Computed values

Within r²SCAN+SOC, the Ir$_{\mathrm{Au}}$ defect in fcc gold (1 of 27 replaced) (remark: doubtful) is found to have a substitution energy of 1.12 eV.